First-principles data

- Ni$_2$RuZnN in No. 123: DFT-r2SCAN V$_{zz}$ at the Ni nucleus 6.90 ×10²¹ V/m², quadrupole asymmetry parameter for nickel 0.89, Ni NQCC (absolute value) 27.0 MHz, highest nuclear quadrupole resonance frequency of nickel 15.2 MHz, V$_{zz}$ at the Ru nucleus 0.70 ×10²¹ V/m², quadrupole asymmetry parameter for ruthenium 0.00
- Zr$_2$CoIr$_3$Si$_4$ in No. 115: DFT-r2SCAN D(E$_F$) with spin-orbit interaction 0.43 per eV per atom, cohesive energy E$_c$ including the spin-orbit interaction 6.26 eV per atom
- PbGa2Br8 in C2/m: r2SCAN shifted to the HSE06 gap+SOC index of refraction along b at a wavelength of 589 nm 1.93, RI at 589 nm (24° from the c axis) 2.02, refractive index at 589 nm for light polarized at 17° to a 2.06
- Y6Ni2Rh in Immm: DFT-r2SCAN Bader partial charge averaged over Y sites 1.10 e, Bader partial charge averaged over Ni sites -1.87 e, Bader partial charge averaged over Rh sites -2.85 e
- K2IrO4 in C2/m: r2SCAN shifted to the HSE06 gap theoretical E$_{onset}$ − E$_g$ 0.17 eV, E$_{onset}$ (direct absorption, α = 10/μm) 1.67 eV, α$_{dir}$(589 nm) 1.6 per μm, ideal solar cell efficiency for a 0.5 μm thick absorber with direct absorption only 23.0 %
- CuMnIrS4 in Imma: DFT-r2SCAN formation energy per atom -0.66 eV per atom
- IrAl3 in P63/mmc: DFT-r2SCAN 5d orbital population per Ir atom (occupied states) 8.2, band center ε_5d − E$_F$ of occupied Ir states -4.49 eV, 3p orbital population per Al atom (occupied states) 2.2, band center ε_3p − E$_F$ of occupied Al states -5.09 eV
- Pd₁₂CuB₄ in Im3̄, cubic: DFT-r2SCAN spectral reflectance R(λ) at 450 nm 46 %, spectral reflectance R(λ) at 550 nm 57 %, spectral reflectance R(λ) at 633 nm 57 %, spectral reflectance R(λ) at 650 nm 57 %